First-principles data

- Ta2N (P-3m1, no. 164), randomly distributed substitutional B on N sites, 3.0 per 100 lattice sites, or 9% of the N sites, atoms at rest, averaged over directions: LDA + Kubo-Greenwood on PBEsol geometries (remark: not checked against measurements; the extrapolation to zero broadening is over 20% unsure) electrical resistivity in the T → 0 limit 8.2 μΩ-cm, specific residual resistivity of the defects ρ0/c 2.7 μΩ cm per % of sites
- wurtzite Al0.67Sc0.33N alloyed with Zn and Ti at 8.33% and 8.33% of the cation sites, respectively, stress-free, one quasi-random Al24Sc16Ti4Zn4N48 cell, single domain: LDA (remark: not checked against measurements) e31 piezoelectric coefficient -0.92 C/m2, e15 piezoelectric coefficient -0.19 C/m2, piezoelectric modulus e31,f of a laterally clamped film -5.93 C/m2
- near-interface N dangling bond with two Si back bonds for Si3N4 on polar-oriented GaN, 2.4 Å into the amorphous Si3N4 from interface 2, the N face, (000-1), of GaN against Si3N4, total charge +1, reaction: N-H + H on an anion → bare N + H2: HSE06 + transition-state theory with a kT/h prefactor (remark: one path at one site in one model; the atom ends bonded to another, not bare; not checked against measurements) log10 of the backward rate constant in s⁻¹, including ZPE correction, at 125 °C 1.0, log10 of the backward rate constant in s⁻¹, including ZPE correction, at 400 °C 6.1
- (110) 180° DW in the tetragonal phase of PbTiO3, held at its room-temperature lattice: r2SCAN (remark: the same calculation in r2SCAN+rVV10 missed its lab check) 2ξ from tanh fit of the wall profile 2.8 angstrom
- P-doped Si3Ge (P-4m2, 1.56% of Ge sites substituted, 1.9×10²⁰ cm⁻³), ordered alloy, periodic array of neutral dopants, at the undoped r2SCAN lattice, no spin-orbit coupling: TASK on r2SCAN geometries (remark: not checked against measurements) relative band velocity at EF (doped/undoped, with the dopant-array band-folding correction) 0.99, unfolded spectral weight at the Fermi level 96 %, P-projected weight of the band at EF 1.8 %, projection of the pristine host band onto the atom the dopant replaces, at the Fermi surface 0.6 %
- diamond cubic Si (Fd-3m), interstitial Ru, charge -1, spin 1/2, about D2d symmetry, nucleus: Ru with 10 Si at 2.44 to 2.73 Å, part of the defect and with the most spin: DD-PBE0 on HSE06 geometries Voronoi spin population of the atom 0.524 electrons
- molecular H2 trapped interstitially in an amorphous In/Ga/Zn oxide, In:Ga:Zn = 1:3:6, mean over sites beside voids: r2SCAN + transition-state theory (remark: a learned potential made the glass; not checked against measurements) common logarithm of the H2 jump rate over the lowest barrier, per second, 100 °C, charge state 0 -1.2, common logarithm of the H2 jump rate over the lowest barrier, per second, 250 °C, charge state 0 2.6, common logarithm of the H2 jump rate over the lowest barrier, per second, 400 °C, charge state 0 4.7
- SnO2 (P42/mnm) with Sb on 6.25% of the Sn sites (1.7×10²¹ cm⁻³), periodic array of neutral dopants, at the undoped r2SCAN lattice, no spin-orbit coupling: HSE06 on r2SCAN geometries (remark: this method missed its lab check) Fermi energy measured from the top of the valence band 4.120 eV, shift of the absorption edge to higher energy 1.529 eV, electron optical effective mass 0.416 mₑ, ωp (unscreened) 2.39 eV
- a free-standing (001) film of 6 cation layers cut from polar orthorhombic (Pca21) HfO2, polar axis c, 1×2 cell, with 2 × (OH⁻ added on the positive face and H⁺ added on the negative face), doped with 2 Al for Hf and 1 O vacancy per 52 Å² cell, dopants in the outermost cation layer at the polarization's positive face: LDA on r2SCAN+rVV10 geometries (remark: the same calculation in r2SCAN+rVV10 missed its lab check; includes a lasting rearrangement of the host; the doped film is only metastable with the dopants in the middle) solute segregation energy E_segr from the film's mid-thickness (negative for favourable segregation) -0.848 eV per Al
- gas-phase ion-pair formation e⁻ + GaCl3(NHMe2) → GaCl2(NHMe2)⁺ + Cl⁻ + e⁻: B2GP-PLYP-D3(BJ)//ωB97X-D3(BJ) (remark: not checked against measurements) thermochemical threshold Eth(0 K) 7.37 eV
- bare TiN(100) surface, dichlorodimethylsilane adsorbed, 1.16 nm² cell: optB88-vdW//r2SCAN+rVV10 (remark: not checked against measurements) non-dissociative adsorption energy (negative if bound) -1.43 eV
- gaseous PdOF, name: fluorooxopalladium: ωB97M-V//ωB97X-D3(BJ) (remark: the doublet is spin-contaminated, so the true gap may differ much) electronic energy difference E(doublet) − E(quartet) 0.33 eV
- neutral Na atom interacting with a neutral Re atom in vacuum, lowest electronic state found, spin-unrestricted: scalar-relativistic Hartree-Fock (remark: unlike r2SCAN's) net number of unpaired spins at a separation of 0.5 Å 4, net number of unpaired spins at a separation of 1.5 Å 4, net number of unpaired spins at a separation of 1.6 Å 4, net number of unpaired spins at a separation of 2 Å 6, net number of unpaired spins at a separation of 2.2 Å 6, net number of unpaired spins at a separation of 2.4 Å 6
- Cu2O (Pn-3m, no. 224), Pt(Cu): r2SCAN with HSE06 band edges maximum stable charge state 1 e, lowest charge state that is stable -1 e
- the gas-phase dissociation Ru(CO)2(N2) → Ru(CO)2 + N2: B2GP-PLYP-D3(BJ)//ωB97X-D3(BJ) (remark: not checked against measurements) BDE(0 K) 0.93 eV
- monoclinic HfO2 (P21/c), interstitial Co, charge 0, spin 1/2, about C1 symmetry, nucleus: O with 1 Co at 1.98 Å and 4 Hf at 2.17 to 2.32 Å, 1.98 Å from the atom with the most spin: PBEsol on HSE06 geometries isotropic part of the ¹⁷O hyperfine tensor -9.28 MHz, oxygen-17 anisotropic hyperfine constant b, defined by A∥ = a + 2b 0.46 MHz, CQ(¹⁷O) -2.83 MHz, Voronoi spin population of the atom -0.001 electrons